HfS2 in P-3m1, trigonal (1T polytype, uniaxial tension along [0001], all other stress components relaxed) was studied in r2SCAN+rVV10, where its distance between the Hf-S neighbours that the load stretches most (at 0% tensile strain) equals 2.540 Å, its distance between the Hf-S neighbours that the load stretches most (at 1% tensile strain) equals 2.540 Å, its distance between the Hf-S neighbours that the load stretches most (at 2.5% tensile strain) equals 2.541 Å, its distance between the Hf-S neighbours that the load stretches most (at 5% tensile strain) equals 2.542 Å, its distance between the Hf-S neighbours that the load stretches most (at 7.5% tensile strain) equals 2.542 Å and its distance between the Hf-S neighbours that the load stretches most (at 8.8% tensile strain) equals 2.542 Å.